{"formula": "RuIr3", "sg": "P4/mmm", "case": "(110) surface, 9.5 Å film", "xc": "DFT (LDA)", "calculated band gap [eV]": 0.00}